Simulation summary

- CH$_3$_ad → CH$_2$_ad + H_ad on Ir(211) with a pre-existing CH$_3$ adlayer of density 8.2 nm⁻², 1.09 nm² cell: RPBE//rev-vdW-DF2 (remark: not checked against measurements; the layer rearranges into a higher form than its reference, and a lower one may exist) reaction energy (each species adsorbed separately) 0.08 eV
- H loss from cyclo[CCHCH(O)CHCH]* to the surface, giving cyclo[CCCHCH(O)CH]* + H*, on Rh(100): RPBE//rev-vdW-DF2 (remark: not checked against measurements) reaction energy (each species adsorbed separately) 0.18 eV
- elementary step Al(CH$_3$)$_3$Cl* + NiCl* → Al(CH$_3$)$_2$Cl* + Ni(CH$_3$)Cl* on Al-terminated NiAl(100): rev-vdW-DF2 (remark: this method puts whole depositions too far uphill; a bond is so stretched that an adsorbate may be little more than its pieces) reaction energy (each species adsorbed separately) -0.64 eV
- reaction CH$_2$NH* → CH$_2$* + NH* on Al/Cu-terminated η2-CuAl(001) (axes b < c < a): RPBE//rev-vdW-DF2 (remark: not checked against measurements) reaction energy (each species adsorbed separately) 0.07 eV
- β-Si3N4(0001) with 6.0 NH2 and 6.0 NH per nm², etch step (*N)2(*NH)SiCl + HF(g) + H2O(g) → (*N)2SiClF···*NH2 + H2O(g) (HF adding across the Si-N back bond (to *NH), with H2O as the proton's relay), 1.50 nm² cell: HSE06-D3(BJ)//r2SCAN+rVV10 (remark: not checked against measurements; other bonds change too) reaction energy (from the separated reactants to the separated products) -0.95 eV
- the reaction HCOOH* → HCOO* + H* on Mo(110) precovered with 1.7 C6H6 per nm², 1.75 nm² cell: r2SCAN+rVV10//rev-vdW-DF2 (remark: not checked against measurements) reaction energy (each species adsorbed separately) -1.31 eV
- Ge(111), with one H on each top Ge atom, etch step (*Ge)SiH3 + H(g) → *Ge• + SiH4(g) (H• breaking the last Si-Ge back bond, from the Si side), 1.25 nm² cell: HSE06-D3(BJ)//r2SCAN+rVV10 with a ωB97M-V cluster correction (remark: not checked against measurements) reaction energy (from the separated reactants to the separated products) -1.15 eV, reaction energy (from the separated reactants to the adsorbed products, before desorption) -1.38 eV, desorption energy of the gaseous product 0.23 eV
- clean Si0.5Ge0.5(001)-2×1, strained to the lattice of Si (−2.0%), reaction N (adatom) + Si (top layer) → N (top layer) + Si (adatom) (an adatom's exchange into the top layer), 2.36 nm² cell: RPBE//r2SCAN+rVV10 (remark: not checked against measurements; a bare dimer is flat rather than buckled in some state; one random arrangement of the alloy) reaction energy 0.33 eV
- reaction Zr(cyclo[C(CH2)CHCHCHCH])* → Zr* + cyclo[C(CH2)CHCHCHCH]* on Al-terminated D023-ZrAl3(110): r2SCAN+rVV10//rev-vdW-DF2 (remark: this method puts whole depositions too far uphill) reaction energy (each species adsorbed separately) 2.10 eV